| Formula | Space group | Case | Method | Remark | Result |
|---|---|---|---|---|---|
| Co₃ZrB₂ | R-3m | Nb(Zr) (site 1 of 2), site fraction 1/6 | MS0 | - | DOS within ~0.4 eV of EF 0.499 states/eV per atom |
| Co₇Fe | Fm-3m | - | TM | - | DOS within ~0.4 eV of EF 0.878 states/eV per atom; spin polarisation in the vicinity of the Fermi level -64.36 %; largest atomic spin magnetic moment 2.643 μB |
| ZrIrAs | P31m | Ge substituting for As (next to 3 Ir and 6 Zr), 1 in 9 | r2SCAN+rVV10 | doubtful: the average over energy may be far from the value at the Fermi level itself, and can even change the other way | DOS within ~0.4 eV of EF 0.562 states/eV per atom |
| Pd₂La₂PAsO₂ | P4mm | - | M06-SX | - | DOS within ~0.4 eV of EF 0.243 states/eV per atom |
| hafnium digermanide | C2/c | - | r²SCAN | - | DOS within ~0.4 eV of EF 0.269 states/eV per atom |
| Mo₂NbTiN₄ | P-6m2 | - | HSE03 | - | DOS within ~0.4 eV of EF 0.318 states/eV per atom |
| Al₁₀NiMo | R-3 | Fe(Ni), site fraction 1/4 | r2SCAN+rVV10 | - | DOS within ~0.4 eV of EF 0.462 states/eV per atom |
| AuMoTi₂ | Fm-3m | neutral Va(Ti), simulation box of 32 atoms | GGA-PBEsol | - | DOS within ~0.4 eV of EF 0.777 states/eV per atom |
| 1T-titanium(IV) selenide | - | Re(Ti), with 11.1% rhenium | HSE | - | DOS within ~0.4 eV of EF 0.142 states/eV per atom; spin polarisation in the vicinity of the Fermi level -27.30 % |
| beta-niobium hemicarbide | P-31m | Zr(Nb), site fraction 1/18 | GGA-PBEsol | - | DOS within ~0.4 eV of EF 0.532 states/eV per atom |
| ReMo₃S₄Se₄ | P3m1 | Te(Se) (site 3 of 4), site fraction 1/12 | DFT-LDA | - | DOS within ~0.4 eV of EF 0.372 states/eV per atom |
| Rh₇V | Fm-3m | neutral Rh(V), simulation box of 32 atoms | GGA-PBEsol | - | DOS within ~0.4 eV of EF 1.152 states/eV per atom |
| Zn₂Au₄ScMg | R-3m | - | OFR2 | - | DOS within ~0.4 eV of EF 0.346 states/eV per atom |
| tantalum disilicide | P3₁12 | Sn(Ta), site fraction 1/9 | mBEEF | - | DOS within ~0.4 eV of EF 0.304 states/eV per atom |
| D022 VPt3 | I4/mmm | In substituting for V, 1 in 9 | GGA-PBEsol | - | DOS within ~0.4 eV of EF 0.947 states/eV per atom; spin polarisation in the vicinity of the Fermi level 4.78 % |
| Sc4BBrCl4 | C2/m | neutral B-on-Cl antisite (4-fold site), 30-atom cell | r²SCAN | - | DOS within ~0.4 eV of EF 0.307 states/eV per atom |
| PdLa₂Si₃ | P6/mmm | As(Si), site fraction 1/12 | r²SCAN | - | DOS within ~0.4 eV of EF 0.389 states/eV per atom |
| TaTi3C4 | Pm-3m | neutral C vacancy (next to 6 Ti), 32-atom cell | HISS | - | DOS within ~0.4 eV of EF 0.190 states/eV per atom |
| AuPt₃Sr₂Ge₄ | P-4m2 | - | GGA-PBEsol | - | DOS within ~0.4 eV of EF 0.445 states/eV per atom |
| In5Sn2 | C2/m | - | r²SCAN | - | DOS within ~0.4 eV of EF 0.473 states/eV per atom |
| PtSn₂NbS₈ | P2/m | - | r2SCAN+D3(BJ) | - | DOS within ~0.4 eV of EF 0.274 states/eV per atom |
| ruthenia | Pa-3 | - | DFT-LDA | - | DOS within ~0.4 eV of EF 0.548 states/eV per atom |
| TiAl2 | Cmmm | Sb substituting for Al (site 1 of 3), 1 in 24 | DFT-LDA | - | DOS within ~0.4 eV of EF 0.485 states/eV per atom |
| Bi₂Pd₄Ca₃ | C2/m | - | r²SCAN | - | DOS within ~0.4 eV of EF 0.325 states/eV per atom |